Calculated properties

According to r2SCAN meta-GGA, tetragonal MnGaAl₂ (I4/mmm, no. 139) has a mean formation energy of a set of vacancies of 0.41 eV.
At the r2SCAN meta-GGA level, orthorhombic YNiSi₂ (Cmcm, no. 63) shows a mean formation energy of a set of vacancies of 1.80 eV.
At the r2SCAN meta-GGA level, Lu2Y3Ge5 (Cmcm) shows a mean formation energy of a set of vacancies of 1.76 eV.
At the r2SCAN meta-GGA level, tetragonal SrAu₂Zn₉ (I4₁/amd, no. 141) shows a mean formation energy of a set of vacancies of 0.88 eV.
According to r2SCAN meta-GGA, trigonal TiV₂Tc₂Co (P3̄m1, no. 164) has a mean formation energy of a set of vacancies of 2.91 eV.
At the r2SCAN meta-GGA level, triclinic Ni₉Si (P1̄, no. 2) shows a mean formation energy of a set of vacancies of 1.30 eV.
According to r2SCAN meta-GGA, Mn4Fe3Ga2 (P-1) has a mean formation energy of a set of vacancies of 1.42 eV.
At the r2SCAN meta-GGA level, trigonal TiMo₂ (P3̄m1, no. 164) shows a mean formation energy of a set of vacancies of 2.53 eV.